{"formula": "In2BiTe4", "sg": "I4/m", "xc": "HSE06, on the structure from r²SCAN+rVV10", "electronic permittivity": 10.70}
{"formula": "AgAsTeO6", "sg": "P-31c", "xc": "HSE06", "computed band gap [eV]": 2.1}
{"formula": "Be2Cu", "sg": "Fd-3m", "case": "(111) face", "xc": "r2SCAN", "surface energy [J/m²]": 2.5}
{"formula": "BeCN2", "sg": "Cmc2_1", "case": "(110) face", "xc": "r2SCAN", "surface energy [J/m²]": 0.4}